First-principles data

According to PBEsol, a neutral C interstitial in CaMgCu in P4/nmm (48-atom cell) has an electronic density of states near the Fermi level (within about 0.4 eV) of 0.583 states/eV per atom.

According to HISS, the (110) surface of GdPtSi in I41md (5.8 Å film) (remark: doubtful: it includes the strain energy of another functional's geometry) has a specific surface energy of 1.45 J m⁻².

According to HSE06, a neutral Zr-on-Hf antisite in YHf2Zr3N6 in P-1 (36-atom cell) has an electronic density of states near the Fermi level (within about 0.4 eV) of 0.258 states/eV per atom.

At the PBEsol level, a neutral interstitial hydrogen atom (H_i) in BaIrRhB2 in I-4m2 (supercell size: 25 atoms, reference: pure elements) shows a formation energy E_f of -0.66 eV.

According to PBEsol, a (101)-oriented surface of Hf4GeSi in P4/mcc (t_film = 4.1 Å) has an electronic density of states near the Fermi level (within about 0.2 eV) of 1.125 states/eV per atom.

According to r²SCAN+SOC, a (100)-oriented surface of CaScPt2Al in I-4m2 (t_film = 8.3 Å) has an electronic density of states near the Fermi level (within about 0.2 eV) of 0.561 states/eV per atom.

At the EAM (force field) level, the (100) surface of Co2PdNi in I-4m2 (7.3 Å film) shows a specific surface energy of 1.85 J m⁻².

According to MACE-MPA-0 (machine-learned potential), a (0001)-oriented surface of InSnBr3 in R-3 (t_film = 14.2 Å) has a specific surface energy of 0.07 J m⁻².

According to HSE06, a (001)-oriented surface of Sc5Co2 in C2/c (t_film = 15.8 Å) has a calculated band gap of 0.00 eV.

At the PBEsol level, a neutral Au-on-Y antisite in YAuBi2 in P4/mmm (32-atom cell) shows an electronic density of states near the Fermi level (within about 0.4 eV) of 0.487 states/eV per atom.

At the r²SCAN+rVV10 level, a neutral iron-on-titanium antisite (Fe_Ti) (site 3 of 3) in Ti5FeN6 in C2/m (supercell size: 36 atoms, reference: pure elements) (remark: not the ground state) shows a formation energy E_f of 3.93 eV.

According to MACE-MPA-0 (machine-learned potential), a neutral silicon vacancy defect (Vac_Si) (site 3 of 5) in W4MoGe5Si5 in Cm (supercell size: 30 atoms, reference: pure elements) has a formation energy E_f of 1.64 eV.

According to PBEsol, Y substituting for La (next to 2 Si and 4 Te) in La5SiTe4 in I4/m (1 in 20) has a substitution energy E_sub of 0.35 eV.

According to HSE06, a (001) surface slab of Sr3Rh4Zn2 (thickness ≈ 8 Å, indices referred to the ordered cell) has an electronic density of states near the Fermi level (within about 0.2 eV) of 0.509 states/eV per atom.

At the r²SCAN level, a zinc dopant on a silver site (Zn_Ag) (site 1 of 2) in Ag2SiS3 in Cc (1/12 substitution) shows a cell spin magnetic moment of 1 μB and a largest on-site spin moment of 0.216 μB.

At the PBEsol level, a gold dopant on a copper site (Au_Cu) (site 1 of 2) in Sc4CoCu3 in P4/mmm (1/12 substitution) (remark: doubtful) shows a cell spin magnetic moment of 1.408 μB.